Q: What does DFT (r2SCAN) give for YZr$_{3}$N$_{4}$ (Pm$\bar{3}$m)?
A: The density is 6.90 g/cm³, the energy above competing phases is 51 meV/atom, the cohesive energy is 6.96 eV/atom and the states at Fermi level is 0.28 per eV per atom.

Q: What does r2SCAN+rVV10 give for PrGaTe2 (P21/m)?
A: The bulk modulus is 53 GPa.